{"compound": "CuNiV2O7", "space_group": "Cc", "method": "DFT-PBEsol", "shear modulus (VRH average) [GPa]": 30.46, "polycrystalline Young's modulus (Hill) [GPa]": 82.12, "highest Gamma-point phonon wavenumber of the calculated cell [cm-1]": 937.0, "maximum spin magnetic moment on a single atom [μ_B]": 1.510, "Poisson's ratio ν_H in the Hill approximation": 0.348, "aggregate compressional wave velocity V_P [km s⁻¹]": 5.788}
{"compound": "MgLaNiAl", "space_group": "Cmc21", "system": "(110) surface, 7.9 Å film", "method": "HISS+SOC", "density of electronic states g(E) within roughly 0.2 eV on either side of the Fermi level [states/eV per atom]": 0.501}